{"compound": "Ca4RhZn", "space_group": "C2/c", "method": "r2SCAN meta-GGA", "density [g/cm³]": 3.12, "energy above competing phases [meV/atom]": 24, "cohesive energy [eV/atom]": 2.81, "states at Fermi level [per eV per atom]": 0.58}
{"compound": "AgBiW2O8", "space_group": "C2/m", "method": "HSE06 hybrid DFT", "calculated band gap [eV]": 4.0}
{"compound": "ordered Ga0.75Al0.25P", "space_group": "I-42m", "method": "r2SCAN+rVV10", "shear modulus [GPa]": 56, "Young's modulus [GPa]": 139}
{"compound": "PdV47N24 (11-1)", "space_group": "Cm", "method": "r2SCAN meta-GGA", "surface energy [J/m2]": 2.6}
{"compound": "LiSr3Pd (2-10)", "space_group": "P-1", "method": "r2SCAN meta-GGA", "work function [eV]": 2.6}
{"compound": "Sr3AsN", "space_group": "Pm-3m", "method": "HSE06 hybrid DFT", "calculated least direct gap [eV]": 1.22, "calculated band gap with spin-orbit coupling [eV]": 1.19}
{"compound": "Hf3Ge2 (221)", "space_group": "P4/mbm", "method": "GGA-PBEsol", "work function [eV]": 4.1}
{"compound": "NaZn4As3", "space_group": "R-3m", "system": "(10-17) surface", "method": "r2SCAN meta-GGA", "surface energy [J/m2]": 0.5}